When Ce incorporated on the W sublattice in tungstenite (tungsten(IV) sulfide) [P6<sub>3</sub>/mmc] is calculated with DD-RSH-CAM (remark: not checked against measurements), the ZPL (e⁻ capture at q = -1) is 0.87 eV, the lattice relaxation energy for electron capture by the -1 charge state is 0.03 eV, the PL band maximum ħω_max for radiative capture of a CBM electron in charge state -1 is 0.84 eV and the FWHM at 300 K of the luminescence from electron capture by a centre of charge -1 is 0.09 eV.
When Co incorporated on the Zr sublattice in ordered Hf<sub>0.5</sub>Zr<sub>0.5</sub>O<sub>2</sub> [Cmmm] is calculated with r2SCAN with HSE06 band edges (remark: this method missed its lab check on levels), the ZPL (e⁻ capture at q = -1) is 3.22 eV, the lattice relaxation energy for electron capture by the -1 charge state is 0.97 eV, the mean phonon energy ħω for electron capture at q = -1 is 68 meV, the lower limit of the Huang-Rhys parameter for electron capture at q = -1 is 14.3, the classical electron capture barrier ΔE<sub>b</sub> (initial charge -1) is 1.30 eV and the FWHM at 300 K of the luminescence from electron capture by a centre of charge -1 is 0.65 eV.
When As on Se's site in cristobalite-like GeSe2 [I-42d] is calculated with r2SCAN+rVV10 with HSE06 band edges (remark: this method missed its lab check on levels), the zero-phonon line energy E<sub>ZPL</sub> for capture of a hole by the defect with charge -1 is 1.27 eV, the Franck–Condon shift for hole capture at charge -1 is 0.24 eV, the ⟨ħω⟩ (h⁺ capture, initial q = -1) is 29 meV, the Huang–Rhys factor (lower bound) for hole capture in the -1 charge state is 8.1, the classical nonradiative hole-trapping barrier (defect charge -1 before capture) is 1.12 eV and the photoluminescence linewidth at 300 K for recombination of a valence-band hole with the defect in charge state -1 is 0.27 eV.
We ran HSE06 hybrid DFT on Ru incorporated on the In sublattice in bixbyite diindium trioxide (lattice site of multiplicity 8 and Wyckoff letter a, bonded to 6 O, bond lengths averaging 2.18 Å) and found that its zero-phonon line energy E<sub>ZPL</sub> for capture of a hole by the defect with charge +1 is 1.33 eV, its Franck–Condon shift for hole capture at charge +1 is 0.71 eV, its ⟨ħω⟩ (h⁺ capture, initial q = +1) is 66 meV, its Huang–Rhys factor (lower bound) for hole capture in the +1 charge state is 10.8, its classical nonradiative hole-trapping barrier (defect charge +1 before capture) is 0.13 eV and its vertical emission energy for radiative hole capture by the +1 state is 0.62 eV.
When an Au substitutional in diamond cubic elemental silicon is calculated with HSE06 hybrid DFT, the zero-phonon line energy E<sub>ZPL</sub> for capture of a hole by the defect with charge -1 is 0.71 eV.
We ran r2SCAN with HSE06 band edges on an interstitial B atom in B1 magnesium monoxide (remark: a lower state may be missing) and found that its zero-phonon line energy E<sub>ZPL</sub> for capture of a hole by the defect with charge 0 is 4.43 eV, its Franck–Condon shift for hole capture at charge 0 is 1.28 eV, its ⟨ħω⟩ (h⁺ capture, initial q = 0) is 115 meV, its Huang–Rhys factor (lower bound) for hole capture in the 0 charge state is 11.1, its classical nonradiative hole-trapping barrier (defect charge 0 before capture) is 1.93 eV and its photoluminescence linewidth at 300 K for recombination of a valence-band hole with the defect in charge state 0 is 0.92 eV.
We ran DD-RSH-CAM on an interstitial Ti atom in ordered In<sub>0.125</sub>Al<sub>0.875</sub>N [Cm] (ordered phase of the alloy) (remark: a lower state may be missing; this method missed its lab check on levels) and found that its zero-phonon line energy E<sub>ZPL</sub> for capture of a hole by the defect with charge +2 is 2.66 eV, its Franck–Condon shift for hole capture at charge +2 is 0.85 eV, its ⟨ħω⟩ (h⁺ capture, initial q = +2) is 83 meV, its Huang–Rhys factor (lower bound) for hole capture in the +2 charge state is 10.3, its classical nonradiative hole-trapping barrier (defect charge +2 before capture) is 0.96 eV and its vertical emission energy for radiative hole capture by the +2 state is 1.81 eV.
When an interstitial Cu atom in m-hafnium(IV) oxide is calculated with r2SCAN with HSE06 band edges (remark: a lower state may be missing), the ZPL (e⁻ capture at q = +2) is 3.38 eV, the lattice relaxation energy for electron capture by the +2 charge state is 1.27 eV, the mean phonon energy ħω for electron capture at q = +2 is 56 meV, the classical electron capture barrier ΔE<sub>b</sub> (initial charge +2) is 0.87 eV and the FWHM at 300 K of the luminescence from electron capture by a centre of charge +2 is 0.70 eV.
When an interstitial H atom in zinc-blende Ge<sub>0.5</sub>Si<sub>0.5</sub> [F-43m] is calculated with r2SCAN with HSE06 band edges, the zero-phonon line energy E<sub>ZPL</sub> for capture of a hole by the defect with charge 0 is 0.81 eV, the Franck–Condon shift for hole capture at charge 0 is 0.10 eV, the ⟨ħω⟩ (h⁺ capture, initial q = 0) is 41 meV, the Huang–Rhys factor (lower bound) for hole capture in the 0 charge state is 2.5, the classical nonradiative hole-trapping barrier (defect charge 0 before capture) is 1.21 eV and the photoluminescence linewidth at 300 K for recombination of a valence-band hole with the defect in charge state 0 is 0.19 eV.
When Sb incorporated on the Zr sublattice in monoclinic zirconium(IV) oxide [P2<sub>1</sub>/c] is calculated with r2SCAN with HSE06 band edges (remark: this method missed its lab check on levels), the zero-phonon line energy E<sub>ZPL</sub> for capture of a hole by the defect with charge -1 is 2.92 eV, the Franck–Condon shift for hole capture at charge -1 is 0.94 eV, the ⟨ħω⟩ (h⁺ capture, initial q = -1) is 65 meV, the Huang–Rhys factor (lower bound) for hole capture in the -1 charge state is 14.5, the classical nonradiative hole-trapping barrier (defect charge -1 before capture) is 1.06 eV and the photoluminescence linewidth at 300 K for recombination of a valence-band hole with the defect in charge state -1 is 0.63 eV.
When Ca on Si's site in 3C-SiC [F-43m] is calculated with r2SCAN with HSE06 band edges, the ZPL (e⁻ capture at q = +1) is 1.28 eV, the lattice relaxation energy for electron capture by the +1 charge state is 0.42 eV, the mean phonon energy ħω for electron capture at q = +1 is 51 meV, the lower limit of the Huang-Rhys parameter for electron capture at q = +1 is 8.1, the classical electron capture barrier ΔE<sub>b</sub> (initial charge +1) is 0.45 eV and the FWHM at 300 K of the luminescence from electron capture by a centre of charge +1 is 0.40 eV.
When H incorporated on the O sublattice in B-diniobium pentoxide [C2/c] (8f Wyckoff site, 2 Nb neighbours, mean distance 1.94 Å) is calculated with r2SCAN with HSE06 band edges + a polaron self-interaction correction (remark: this method missed its lab check on levels), the zero-phonon line energy E<sub>ZPL</sub> for capture of a hole by the defect with charge 0 is 3.57 eV, the Franck–Condon shift for hole capture at charge 0 is 0.67 eV, the ⟨ħω⟩ (h⁺ capture, initial q = 0) is 84 meV, the Huang–Rhys factor (lower bound) for hole capture in the 0 charge state is 8.0, the classical nonradiative hole-trapping barrier (defect charge 0 before capture) is 3.13 eV and the photoluminescence linewidth at 300 K for recombination of a valence-band hole with the defect in charge state 0 is 0.58 eV.